baddeleyite-type HfO₂, Au_Hf defect, spin magnetic moments of 0 and 1 μB in charge states +1 and 0, respectively, metastable in charge state 0
functional: HSE06 hybrid DFT
remark: one charge is never the lowest (negative U); such barriers missed their lab check, and real ones can be far lower
activation barrier for capture of an electron at charge +1, Marcus model: 1.47 eV

α-quartz SiO₂, Te_O defect, spin magnetic moments of 2 and 1 μB in charge states +2 and +1, respectively, metastable in charge state +2
functional: HISS
remark: the carrier changes its orbital on the way; one vibration describes it poorly; such barriers missed their lab check, and real ones can be far lower
activation barrier for capture of an electron at charge +2, Marcus model: 2.39 eV
classical hole-capture energy barrier from the crossing of the configuration-coordinate curves, initial charge +1: 0.00 eV
Marcus hole-capture barrier, q = +1: 0.01 eV